Compound & Space group & Case & Method & Computed direct gap E$_g$,dir [eV] \\
\hline
AlPO$_4$ & F$\bar{4}$3m & constrained to the AlVO$_4$ lattice & BLYP & 3.728 \\
MgZn$_2$S$_3$ & P3m1 & under 2 GPa & HSE06 & 3.684 \\